Ta2PtSe6 (C2/m, no. 12), atomically thin sheet, layer number N = 1 by HISS → computed band gap 0.00 eV
Pt2Pd3Cu (P4/mmm) by PBEsol+DMFT → largest local d moment surviving at long times in the paramagnet 0.107 μB, instantaneous d-shell moment (maximum over sites) 0.776 μB, quasiparticle mass renormalization 1.059
ZnTe (Pmmn, no. 59) by HSEsol → computed band gap 2.06 eV [measured: ZnTe (cubic, F-43m): band gap 2.25 eV (300 K)]
Cu2PtC6N8H6 (P-3m1, no. 164) by PBE0-1/3 → computed largest energy gap near the Fermi level 5.432 eV, computed energy separation between the highest filled and lowest empty states 5.432 eV
Ti3MoRh2 (P4/mmm), (110) surface, 4.4 Å film by r2SCAN → surface energy per unit area 2.23 J m⁻²
(010)-oriented Sn5BaTe6 surface (C2/m, no. 12), 20.4 Å thin film by PBEsol → valence band maximum below the vacuum level 4.75 eV
B2 FeSi, Sn incorporated on the Si sublattice, sublattice concentration 1/16 by HSE06 → DOS near EF (about ±0.4 eV) 0.082 states/eV per atom
(010)-oriented VCuRb2S4 surface (Fddd, no. 70), 6.6 Å thin film by HSE12s → computed band gap 2.37 eV